Calculations on the (11-20) surface of BaYPt2P2 (P-3m1) (6.2 Å film) with r2SCAN meta-GGA yield a work function φ of 3.65 eV. Calculations on the (110) surface of BaAuO2 (C2/m) (8.8 Å film) with PBEsol+D3(BJ) yield a work function φ of 4.71 eV. Calculations on the (100) surface of Zr2Rh2Ag (P4/mbm) (3.7 Å film) with r2SCAN meta-GGA yield a work function φ of 3.91 eV. With HISS, we obtain for the cubic GaLiSi(110) surface (F-43m) (10.3 Å thick film) a work function φ of 4.24 eV. With DFT-LDA, we obtain for a 2D sheet of trigonal Ni3RhSe8 (P-3m1) (1L nanosheet) (remark: doubtful) a work function φ of 5.57 eV. With HSE06 hybrid DFT, we obtain for the trigonal NiPdCo4(11-20) surface (P3m1) (5.1 Å thick film) (remark: doubtful: the run may have ended in a false, metastable or unconverged electronic or spin state) a work function φ of 4.39 eV. With r2SCAN meta-GGA, we obtain for the rhombohedral MoNbTi2C4(11-20) surface (R-3m) (6.1 Å thick film) a work function φ of 3.92 eV. With WC, we obtain for the orthorhombic In2IrBa(001) surface (Cmcm) (8.1 Å thick film) a work function φ of 3.53 eV. With r2SCAN meta-GGA, we obtain for the (010) surface of Nb2Mo3Si10 (Fmmm) (8.0 Å film) a work function φ of 4.37 eV. With HSE06 hybrid DFT, we obtain for a neutral Se-on-Sb antisite (site 3 of 4) in a sheet of Bi2Sb4SeTe8 (30-atom simulation cell) (remark: doubtful: a missing or small moment may come from starting with too little spin, or none) a work function φ of 5.20 eV. Calculations on a (100)-oriented slab of PdSc3O (~9 Å thick, indexed on the ordered crystal's axes) with HSE06 hybrid DFT yield a work function φ of 2.92 eV. Calculations on the (010) surface of CaAgGe2 (Pnma) (10.8 Å film) with DFT (PBEsol) yield a work function φ of 3.85 eV. Calculations on a (010)-oriented slab of AuPdCa2 (about 9 Å thick, orientation given in the ordered crystal's axes, with platinum in place of the outermost gold) with HISS+SOC yield a work function φ of 3.05 eV. Calculations on the (101) surface of SrRhGa (P4/nmm) (7.5 Å film) with DFT-LDA yield a work function φ of 3.21 eV. Calculations on the tetragonal Cu3AuPd2(110) surface (P4/mmm) (6.4 Å thick film) with SOGGA yield a work function φ of 5.09 eV. With HSE03, we obtain for a (100)-oriented slab of RhRu5Ta6 (~12 Å thick ({110} of the parent tetragonal lattice), outermost Ru replaced by Co) a work function φ of 4.17 eV. Calculations on the tetragonal SnAg4Au4(110) surface (I4/mmm) (18.9 Å thick film) with DFT (PBEsol) yield a work function φ of 4.65 eV. Calculations on the monoclinic Pd2Ca5(001) surface (C2/c) (7.6 Å thick film) with r2SCAN meta-GGA yield a work function φ of 2.87 eV. Calculations on a (001)-oriented slab of Mo2Nb6Hf (about 9 Å thick, orientation given in the ordered crystal's axes, with titanium in place of the outermost niobium) with MS-B86bl yield a work function φ of 3.24 eV. With r2SCAN+SOC, we obtain for the (101) surface of Ta2Mo3 (P4/mmm) (12.5 Å film) a work function φ of 3.65 eV. With DFT (PBEsol), we obtain for the tetragonal Sc2YN3(001) surface (P4/nmm) (13.8 Å thick film) a work function φ of 2.71 eV. Calculations on the tetragonal CuNiZr4(100) surface (I422) (6.5 Å thick film) with DFT (PBEsol) yield a work function φ of 3.30 eV. Calculations on the monoclinic FeCaBaN2(010) surface (C2/m) (4.9 Å thick film) with DFT (PBEsol) (remark: not the ground state) yield a work function φ of 2.49 eV. Calculations on the (110) surface of ScZrRuFe (F-43m) (6.7 Å film) with DFT (PBEsol) yield a work function φ of 4.27 eV. With HSE06 hybrid DFT, we obtain for the trigonal ZnPt6La2(0001) surface (P-3m1) (18.2 Å thick film) (remark: doubtful) a work function φ of 4.78 eV. Calculations on the hexagonal CoMnGe(10-10) surface (P63/mmc) (13.9 Å thick film) with HSE06 hybrid DFT (remark: doubtful) yield a work function φ of 4.72 eV. Calculations on the monoclinic SnPt2Sr2(010) surface (C2/c) (8.9 Å thick film) with r2SCAN+SOC yield a work function φ of 3.16 eV. With HSE06 hybrid DFT, we obtain for a (110)-oriented slab of GaNi3Mn (about 8 Å thick, orientation given in the ordered crystal's axes, with platinum in place of the outermost nickel) (remark: doubtful: the cells may differ in a second way, such as a distortion that only some of them made, so their differences needn't come from the stated change) a work function φ of 4.43 eV. Calculations on the tetragonal NiPt3Fe2(101) surface (P4/mmm) (10.4 Å thick film) with HISS yield a work function φ of 4.51 eV. With HSE06 hybrid DFT, we obtain for the (110) surface of Ti2CoGa (P4/mmm) (5.9 Å film) a work function φ of 4.19 eV. Calculations on the tetragonal Nb2Ti3(001) surface (I4/mmm) (14.5 Å thick film) with rev-vdW-DF2 yield a work function φ of 3.60 eV. Calculations on the tetragonal Zn5PdPt4(110) surface (P4/mmm) (8.0 Å thick film) with HISS yield a work function φ of 4.55 eV.